First-principles data

TlNCl (space group Immm); r²SCAN+rVV10; hole effective mass along the a axis: 0.73 m_e; hole eff. mass (b direction): 0.81 m_e
C20H14O10Zn (space group P-1); r²SCAN with spin–orbit coupling; r2SCAN gap with SOC: 2.72 eV
RaCoCl₄ (space group I4₁/amd); DFT-HSE06; computed minimum direct band gap: 4.80 eV; computed fundamental gap including spin–orbit effects: 4.75 eV
LaMg₁₁Cu (space group C2/m); DFT-r2SCAN; ħω_p (intraband, unscreened): 3.96 eV; lowest of the three principal unscreened plasma energies: 3.24 eV; lowest-energy plasmon: 10.90 eV; plasmonic figure of merit −ε′/ε″ at 633 nm: 1.2; solar absorptance of an opaque sample: 25 %; T_vis of a 10 nm film: 23 %
LaIr₂B₂N (space group I4/mmm); DFT-r2SCAN; plasma frequency ωp: 3.63 eV; root mean square (RMS) electron velocity on the Fermi surface: 6.26 ×10⁵ m/s; ρλ: 25.6 ×10⁻¹⁶ Ω m²; smallest intraband plasma frequency: 3.53 eV; ωp,max: 3.82 eV; figure of merit ρλ along the optimal transport axis: 23.9 ×10⁻¹⁶ Ω m²
Ni₇IrZn₄ (space group P-1); DFT-r2SCAN; plasma frequency ωp: 2.98 eV; root mean square (RMS) electron velocity on the Fermi surface: 2.28 ×10⁵ m/s; ρλ: 13.9 ×10⁻¹⁶ Ω m²; smallest intraband plasma frequency: 2.65 eV; ωp,max: 3.33 eV; figure of merit ρλ along the optimal transport axis: 11.7 ×10⁻¹⁶ Ω m²
barium zirconate (space group I4/mcm); r²SCAN shifted to the HSE06 gap; photon energy hν at the 1 per micron onset of direct absorption: 4.96 eV; computed E_onset − Eg: 0.26 eV; photon energy hν at the 10 per micron onset of direct absorption: 5.50 eV; direct absorption coefficient at 589 nm: 0.00 per μm; ideal solar cell efficiency for a 0.5 μm thick absorber with direct absorption only: 0.0 %
CsK₂CrO₄ (space group I-42m); r²SCAN+U; computed minimum direct band gap: 0.76 eV
PrTbO₂Br₂ (space group P4mm); r²SCAN+rVV10; basal-plane hole effective mass: 2.1 m_e; hole mass parallel to the c-axis: 1.5 m_e
Sr₂Au₃In (space group Fmmm); DFT-r2SCAN; Sr 4d contribution to N(EF) in states per eV per Sr atom: 0.54; Au 5d contribution to N(EF) in states per eV per Au atom: 0.077; In 5s contribution to N(EF) in states per eV per In atom: 0.060; In 5p contribution to N(EF) in states per eV per In atom: 1.33
C₁₆H₂₄O₆ (space group P-1); r²SCAN+rVV10; n-type DOS effective mass: 4.4 m_e; Nc at 300 K: 2.3e+20 per cm³; splitting between the lowest and second-lowest conduction bands: 0.65 eV; mh: 4.6 m_e; valence-band density-of-states effective mass: 4.8 m_e; effective density of states at the valence band edge at 300 K: 2.7e+20 per cm³
CaYRh₂ (space group P4/mmm); DFT-r2SCAN; plasma frequency ωp: 5.92 eV; root mean square (RMS) electron velocity on the Fermi surface: 8.57 ×10⁵ m/s; ρλ: 12.3 ×10⁻¹⁶ Ω m²; smallest intraband plasma frequency: 5.87 eV; ωp,max: 5.94 eV; figure of merit ρλ along the optimal transport axis: 12.2 ×10⁻¹⁶ Ω m²
Na₆PbBr₈ (space group Fm-3m); r²SCAN+rVV10; ΔE(VB1–VB2): 0.88 eV
Li₂HgMnCl₆ (space group R3); r²SCAN+U; separation of the two highest valence bands in the VBM spin channel: 0.08 eV
Na4NpO5 (space group I4/m); DFT-r2SCAN; c-axis electron effective mass: 2.4 m_e
niobium indium carbide MAX phase; DFT-r2SCAN; resistivity × MFP, worst axis: 23.7 ×10⁻¹⁶ Ω m²